Formula, Space group, System, Functional, Remark, Result
monoclinic HfO2, P2_1/c, "indium dopant on a hafnium site paired with an indium dopant on a hafnium site, q = 0", r2SCAN meta-GGA, such values missed their lab check, initial-state O 1s binding-energy shift from the perfect crystal (one atom 1.3 Å from the defect's centre) -0.02 eV; initial-state O 1s binding-energy shift from the perfect crystal (one atom 2.0 Å from the defect's centre) 2.42 eV; initial-state O 1s binding-energy shift from the perfect crystal (one atom 2.4 Å from the defect's centre) -0.11 eV; initial-state O 1s binding-energy shift from the perfect crystal (one atom 2.7 Å from the defect's centre) 0.01 eV; initial-state O 1s binding-energy shift from the perfect crystal (one atom 2.9 Å from the defect's centre) -0.10 eV; initial-state O 1s binding-energy shift from the perfect crystal (one atom 3.0 Å from the defect's centre) -0.10 eV
beta-Si3N4, P63/m, "B on Si's site next to Ti on Si's site, in its lowest form at each charge", r2SCAN meta-GGA, not checked against measurements, relaxation volume (charge 0) -0.2 Å³
non-crystalline In–Ga–Zn oxide with [In]:[Ga]:[Zn] = 2:3:1, -, "In atom (neighbours O at 2.13, 2.16, 2.18, 2.19, 2.26 and 2.26 Å; nearest metal Zn at 2.86 Å; 2.67 Å from the defect) at interstitial H (charge +1; as a hydroxyl; nearest metals Ga at 2.6 Å, Zn at 2.6 Å, In at 2.7 Å, In at 2.7 Å and In at 2.7 Å)", r2SCAN meta-GGA, "such values missed their lab check, which had only other elements; a learned potential made the glass; the structure isn't a minimum in HSE06; includes a lasting rearrangement of the glass", quadrupole coupling C_Q of ¹¹⁵In 150 MHz; field-gradient asymmetry η 0.53
SiH3OCH(CH3)2 on the Si/Ti-terminated (0001) surface of Ti5Si3, -, -, r²SCAN+rVV10//rev-vdW-DF2, "the same calculation in rev-vdW-DF2 missed its lab check on binding energies; run without spin, with rev-vdW-DF2's change with spin added; the program warned about an electronic state", harmonic free energy of adsorption at 10 Pa (200 °C) -1.72 eV; harmonic free energy of adsorption at 10 Pa (300 °C) -1.42 eV; harmonic free energy of adsorption at 10 Pa (400 °C) -1.12 eV
SiH3N(CH3)2 adsorbed on the Si-terminated (111) face of C54-type TiSi2 after preadsorption of 5.9 I atoms per nm², -, surface cell area 1.36 nm², r²SCAN+rVV10//rev-vdW-DF2, the same calculation in rev-vdW-DF2 missed its lab check on clean surfaces; an adsorbed state may be short-lived; the layer has a lower arrangement that the search missed, adsorption energy (negative if bound) -0.46 eV
cubic BN, F-43m, "vanadium dopant on a boron site, charge +1, spin 1/2, about D2d symmetry, nucleus: B with 4 N at 1.56 to 1.57 Å, 3.62 Å from the atom with the most spin, mean of 2 alike", PBEsol on HSE06 geometries, not a gapped ground state in this method, isotropic ¹¹B hyperfine coupling a 0.08 MHz; axial ¹¹B hyperfine coupling b (A∥ = a + 2b) 0.54 MHz; quadrupole coupling eQVzz/h of ¹¹B -0.12 MHz; net spin on the atom (in its Voronoi cell) 0.000 electrons
Mg diffusion along the Σ9 (114)[1-10] symmetric tilt grain boundary in bcc Mo, -, -, DFT (PBEsol), the same calculation in r2SCAN missed its lab check; may depend on the cell's width, migration barrier of the Mg interstitial or interstitialcy (along [1-10]) 1.54 eV
a shorted capacitor of tetragonal (P4mm) KNbO3 (001) between TiN(001) electrodes, -, "17 cation planes thick, ending in KO, rock-salt TiN strained to fit the film, started as one domain, polarity named as it started, planes counted from the interface that the polarization points away from", r²SCAN+rVV10, "not checked against measurements; the electrode is strained by up to 6.0%; the film split into two opposed domains, so its polarization and field are only means", density of states at the Fermi level in cation plane 7 0.0077 per eV per cation; density of states at the Fermi level in cation plane 8 0.74 per eV per cation; density of states at the Fermi level in cation plane 9 0.012 per eV per cation; density of states at the Fermi level in cation plane 10 1.0 per eV per cation; density of states at the Fermi level in cation plane 11 0.012 per eV per cation; density of states at the Fermi level in cation plane 12 0.81 per eV per cation
Cu(Me-amd)(g) + O(g) → Cu(CH3NC(CH3)NCH2)(g) + OH(g), -, "Me-amd: N,N'-dimethylacetamidinate", ωB97M-V//ωB97X-D3(BJ), this method missed its lab check on transition metals' reaction enthalpies, reaction enthalpy at 298 K -94.7 kJ/mol; Gibbs energy of reaction at 100 °C and 1 bar -99.8 kJ/mol; Gibbs energy of reaction at 200 °C and 1 bar -101.7 kJ/mol; Gibbs energy of reaction at 300 °C and 1 bar -103.7 kJ/mol; Gibbs energy of reaction at 400 °C and 1 bar -105.8 kJ/mol
bare RuAl(110), -, "recoil ejection of Ru from the surface, kick along the outward normal to the Ru atom, which has 4 Ru-Ru and 6 Ru-Al bonds to the surface and is outermost, 1.00 nm² cell at 0 K, one trajectory after a recoil of 7.863 eV", r²SCAN molecular dynamics, -, greatest force pulling the Ru back 2.69 eV/Å; rise of the Ru at the greatest force 1.18 Å; angle of its flight from the normal (as the Ru comes clear) 0 degrees; kinetic energy of its lateral motion (as the Ru comes clear) 0.00 eV; kinetic energy of the slab (as the Ru comes clear) 0.38 eV; largest displacement in the slab (as the Ru comes clear) 0.16 Å
Al(CH3)3 on acac-precovered Ru(0001) (2.5 acac/nm²), -, "1.59 nm² cell, acac: acetylacetonate", rev-vdW-DF2, an adsorbed state may be short-lived, net Bader charge on the adsorbate 0.13 e; work function change on adsorption 0.07 eV; highest harmonic wavenumber of the adsorbate 3011 cm-1
non-crystalline In–Ga–Zn oxide with [In]:[Ga]:[Zn] = 4:1:1, -, "In atom (with a share of the trapped electrons; neighbours O at 2.12, 2.20, 2.28 and 2.36 Å; nearest metal In at 3.16 Å; 1.87 Å from the defect) at an O vacancy holding one H (charge -1; as H on metal; the missing O was bonded to 4 In; nearest metals In at 1.9 Å, In at 1.9 Å, In at 2.2 Å, In at 2.7 Å and In at 3.9 Å)", LAK on r²SCAN geometries, "such values missed their lab check, which had only other elements; a learned potential made the glass; it may ionize in a larger cell; metals trap two of the electrons, and in HSE06 such forms are almost never as stable as charge +1", quadrupole coupling C_Q of ¹¹⁵In -262 MHz; field-gradient asymmetry η 0.62
tetragonal P42/nmc ZrO2, -, "polar-phase (101) in-plane lattice, ε∥ = +1%, this phase in its lowest-energy epitaxial orientation", DFT (PBEsol), the same calculation in r2SCAN+rVV10 missed its lab check, energy relative to the polar Pca21 film 24.0 meV per formula unit
Ag at the Σ5 (001) twist grain boundary in fcc Rh, -, "substituting for Rh, 2.77 solute atoms per nm²", LAK + Landauer transport, the same calculation in r2SCAN missed its lab check on pure metals' clean boundaries; may not be converged, specific resistance added to the clean boundary's 0.097 fΩ m²; specific resistance 0.473 fΩ m²; mean electron reflection probability 53.1 %; Landauer conductance per area 1.124 ×10¹⁵ S/m²
amorphous As2Se3, -, "one N2 molecule, at one cell's bottleneck, centred 2.44 Å from the nearest atom of the undisturbed glass, closest contact N to Se 2.86 Å", PBE0-D3(BJ) on r²SCAN+rVV10 geometries, "not checked against measurements; a learned potential made the glass; the top is approximate, as no saddle converged", "barrier to permeation (highest point of the easiest path through the glass, relative to the free gas) 0.54 eV; barrier to diffusion (highest point of the easiest path through the glass, relative to the lowest site) 0.74 eV"
GaAlAs2 (space group P-4m2) in which Te replaces 1.56% of the As atoms (3.4×10²⁰ cm⁻³), -, "non-SOC calculation, ordered alloy host at its undoped r2SCAN lattice constants, periodic neutral impurity array", r2SCAN meta-GGA, not checked against measurements, energy of the conduction valley at Γ relative to the band edge (undoped host) 0.074 eV; change on doping in the energy of the conduction valley at Γ relative to the band edge 0.003 eV; energy of the conduction valley at 0.94 of the way from Γ to M relative to the band edge (undoped host) 0.304 eV; change on doping in the energy of the conduction valley at 0.94 of the way from Γ to M relative to the band edge -0.011 eV
GaAs, F-43m, "Ni on Ga's site at the As core of the Lomer edge dislocation, Burgers vector 1/2⟨110⟩, line along ⟨110⟩, glide plane (001), core structure: 5/7 ring, one defect per 16.0 Å of line", r2SCAN meta-GGA, "this method missed its lab check in Si; may be much too strong, as the cell's other dislocations add to the shear; includes the potential of a charged line, which depends on the cell; the crystal between the cell's cores is strongly sheared", "binding energy to the dislocation (positive if they attract, Fermi level 0.24 eV above the valence band) 0.72 eV; binding energy to the dislocation (positive if they attract, Fermi level 0.37 eV above the valence band) 0.77 eV"
product complex of the vapor-phase ligand redistribution NbH2Cl3 + AlH3 → NbH3Cl2 + AlH2Cl, -, singlet state, PBE0-D3(BJ)//ωB97X-D3(BJ), not checked against measurements, enthalpy at 298 K relative to the separated reactants -150.4 kJ/mol
β-ZrF4(100) with one added ZrF4 unit, -, "reaction Zr* + 4 F* + 4 SiBr4(g) → ZrBr4(g) + 4 SiFBr3(g) at the added Zr atom (originally bonded to 6 F), 1.54 nm² surface cell", HSE06-D3(BJ)//r²SCAN+rVV10, r2SCAN+rVV10 missed its lab check on which materials etch, overall reaction energy per atom removed 0.42 eV
wurtzite GaN, P6_3mc, "iron dopant on a gallium site paired with a silicon dopant on a gallium site, lowest formation energy configuration for each q", HSE06 hybrid DFT, not checked against measurements, change in formation energy at a hydrostatic volume change of -1.5% (charge 0) -54 meV; change in formation energy at a hydrostatic volume change of +1.5% (charge 0) 50 meV; change in formation energy at -2% biaxial strain in the (001) plane (charge 0) -100 meV; change in formation energy at +2% biaxial strain in the (001) plane (charge 0) 65 meV; change in formation energy at -1% strain under uniaxial stress along [100] in the most favourable orientation (charge 0) -28 meV; change in formation energy at +1% strain under uniaxial stress along [100] in the most favourable orientation (charge 0) -4 meV
(110) face of Si with one Si–H bond per top-layer atom, -, "ordered monolayer of the alkyne C6H10 (Si-H* + R-C≡CH → Si-CH=CHR*, R = butyl), molecules packed at 3.19 per nm², 2 to a cell", BEEF-vdW on rev-vdW-DF2 geometries, this kind of calculation missed its lab check; such changes were mostly too negative, "change in work function on coating (the step in the vacuum level, with no band bending) -0.74 eV"
a free-standing (100) film of 8 cation layers cut from tetragonal (P42/nmc) Hf0.5Zr0.5O2, -, "indexed on a 3.6 × 3.6 × 5.2 Å cell, Hf and Zr in alternate planes, with 1 HF taken up on each face per 37 Å² cell", r²SCAN+rVV10, not checked against measurements; it may have no barrier to the lower form; sensitive to the arrangement of H; only metastable; the k-mesh can miss a band edge, "electron affinity (from the bulk band edge, mean of both faces) 2.83 eV"
clean Re(0001) single-crystal surface, -, "ordered monolayer of the phosphonic acid C12H27O3P (R-PO(OH)2 → RPO3H* + ½ H2, R = dodecyl), molecules packed at 3.81 per nm², 1 to a cell", optB88-vdW on rev-vdW-DF2 geometries, this kind of calculation missed its lab check; such changes were mostly too negative; noisy by about 0.05 eV, change in work function on coating -2.34 eV
amorphous InGaZnO4 of low density (5.53 g/cm³), -, "O atom (neighbours Ga at 1.84 Å (which has 4 O), In at 2.10 Å (4 O), In at 2.14 Å (4 O); 3.48 Å from the defect) at an O vacancy (charge 0; the missing O was bonded to 3 In and 1 Zn; nearest metals In at 1.7 Å, Zn at 2.0 Å, In at 2.5 Å, In at 2.9 Å and In at 2.9 Å)", r²SCAN with half a core hole, such values missed their lab check; a learned potential made the glass, shift of the onset of the O K-edge absorption (relative to the same atom without the defect) -0.17 eV; shift of the centroid of the O K-edge absorption (relative to the same atom without the defect) 0.07 eV
one-layer MoS2 with 2.9 S atoms per nm² replaced by O, -, "recoil ejection of MoO2 from the surface, 19.18 eV outward normal kick, whole MoO2 moiety with shared ligands, anchored by 4 Mo-S and 4 O-Mo bonds, Mo 1.66 Å below the highest atom, 1.40 nm² cell, 0 K, 1 trajectory", r²SCAN molecular dynamics, -, kinetic energy of the MoO2 along the normal (at 9.85 fs) 15.19 eV; kinetic energy of the MoO2 along the normal (at 23.33 fs) 8.20 eV; kinetic energy of the MoO2 along the normal (at 38.95 fs) 6.07 eV; kinetic energy of the MoO2 along the normal (at 54.53 fs) 5.02 eV; kinetic energy of the MoO2 along the normal (at 75.9 fs) 3.56 eV; kinetic energy of the MoO2 along the normal (at 96.1 fs) 3.04 eV
4H-SiC(0001) slab with one H adsorbed on every first-layer Si atom, -, "band of the rock of CH3 bonded to N (mixed with the antisymmetric N-C stretch of CH3 bonded to N; the 3rd highest in wavenumber of 3 such; 6 modes per cell) at the reacting site after the step Si-H* + Hf(NMe2)4 → Si-Hf(NMe2)3* + HNMe2, cell area 1.0 nm²", DFT (PBEsol), "not checked against measurements; the product may have lower forms; rough, from few k-points", "infrared intensity (per cell, summed over both in-plane directions) 17 km/mol"
"bare NiSi(010), in the setting Pnma, whose b is the shortest axis", -, "surface Ni atom (bonded to 4 Si, and to I and Ti of the adsorbate; 0.2 Å above the adsorbate-free surface's top heavy atom) beside intact adsorbed TiI4, coverage 0.89 per nm²", PBEsol ΔSCF on r²SCAN+rVV10 geometries, "its lab check passed, but had no case like this; the thin slab distorts; the surface is metastable, as it has a lower form; partly dissociated, with a bond stretched by over 18%; at best metastable, as a reacted form is lower", core-level Ni 2p3/2 binding-energy shift (relative to the substrate's own line) -0.60 eV
α-cristobalite SiO2(101) surface with 4.9 single silanol groups per nm², -, "gain peak (mostly the O-H stretch of OH bonded to Si) in the infrared difference spectrum (after less before, reacting groups only, field normal to the surface, 20 cm-1 line width) of the step O-SiMe3* + WF6 → O-WF5* + SiMe3F (earlier: SiMe3(NMe2) binds at O-H and loses NMe2 as HNMe2), cell area 1.6 nm²", r²SCAN+rVV10, not checked against measurements; the product may have lower forms, "infrared intensity gained (per cell, as that of one line of the same height) 53 km/mol"
cubic diamond (C), -, "substitutional aluminum paired with substitutional magnesium, q = 0, S = 1/2, approximate Cs symmetry", r²SCAN on HSE06 geometries, -, net spin on all the Al atoms 0.03 electrons; net spin on all the C atoms 0.96 electrons; net spin on all the Mg atoms 0.01 electrons
"SiH2I2(ads) → SiHI2(ads) + H(ads) on Si-terminated Mo3Si(110), N(CH3)2-precovered at 3.7 nm⁻²", -, surface cell area 1.35 nm², RPBE//rev-vdW-DF2, "the layer rearranges into a higher form than its reference, and a lower one may exist; the search may have missed a lower arrangement of the layer; the reactant is unbound in this method, so this means little", activation barrier from the adsorbed reactant 0.35 eV
interstitial C near the interface of SiO2 on 4H-SiC(11-20), -, "1.3 Å into the amorphous SiO2 from interface 2, bonded to 1 C + 1 H + 1 O + 1 Si at charge +2, bonded to 1 O + 2 Si at charge -2", HSE06 hybrid DFT, one site in one model; a metastable level; the defect moves or rebonds away from this site; this method missed its lab check, transition level above valence band of 4H-SiC (+2/+1) 1.26 eV; transition level below conduction band of 4H-SiC (+2/+1) 1.88 eV; transition level above valence band of amorphous SiO2 (+2/+1) 3.39 eV; transition level below conduction band of amorphous SiO2 (+2/+1) 4.08 eV; transition level above valence band of 4H-SiC (+1/0) 0.29 eV; transition level below conduction band of 4H-SiC (+1/0) 2.85 eV
a-ZnSnO3, -, "reaction Zn-O + H2 → Zn-H + H-O of one molecule with one Zn-O bond, for a single typical 1.99 Å bond, target Zn 4-fold coordinated by O, leaving O 4-fold by Zn at 90°, 109° and 113° to the bond", r²SCAN+rVV10, a learned potential made the glass, zero-point correction to the energy of the molecule beside the bond before it reacts (relative to the free gas and the empty glass) 0.19 eV